| crystal | space group | method | result |
|---|---|---|---|
| In2CdSiAs4 | I-42m | r2SCAN+rVV10 | energy separation ΔE to the next valence band 0.02 eV |
| NpAc2K2S6 | C2/m | r2SCAN+rVV10 shifted to the HSE06 gap | RI (λ = 589 nm, ⊥ ab plane) 2.01; a-axis refractive index at 589 nm 2.19; n (E ∥ b, λ = 589 nm) 2.19 |
| AgNi2Ba8 | C2/m | r²SCAN | Ba–Ni nearest-neighbor distance 2.98 Å; Ba–Ag nearest-neighbor distance 3.24 Å |
| VCrMn2 | P4/mmm | r²SCAN | d ln μ/d ln V of the magnetic moment μ 0.99; bulk modulus B 95.5 GPa |